DFT results

Calculations on B4 Dy1 Ru4 (space group I4_1/acd, No. 142) with DFT (r2SCAN) yield a field gradient Vzz (Ru) of -5.67 ×10²¹ V/m², a field gradient's asymmetry (Ru) of 0.87, a quadrupole coupling size (Ru) of 63.1 MHz, a highest NQR line (Ru) of 17.0 MHz, a field gradient Vzz (B) of 0.42 ×10²¹ V/m² and a field gradient's asymmetry (B) of 0.80.
Calculations on As5 La8 S3 (space group R-3m, No. 166) with r²SCAN+rVV10 yield a shear modulus of 45.1 GPa, a Young's modulus of 113 GPa, a Poisson ratio of 0.25, a density of 5.89 g/cm³, a hydrostatic bulk modulus of 76.9 GPa and a universal anisotropy index of 1.1.
With DFT (r2SCAN), we obtain for Al2 Cu1 Ni1 Rh4 (space group P4/mmm, No. 123) a field gradient Vzz (Ni) of 1.73 ×10²¹ V/m², a field gradient's asymmetry (Ni) of 0.00, a quadrupole coupling size (Ni) of 6.77 MHz, a highest NQR line (Ni) of 3.38 MHz, a field gradient Vzz (Rh) of 1.89 ×10²¹ V/m² and a field gradient's asymmetry (Rh) of 0.62.
Calculations on Ir1 Mn1 Nb1 Ni1 (space group Pmmm, No. 47) with DFT (r2SCAN) yield a plasma frequency of 4.60 eV, a rms Fermi velocity of 4.30 ×10⁵ m/s, a resistivity times mean free path of 11.3 ×10⁻¹⁶ Ω m², a lowest plasma frequency of 4.02 eV, a highest plasma frequency of 5.28 eV and a resistivity times mean free path along best axis of 9.22 ×10⁻¹⁶ Ω m².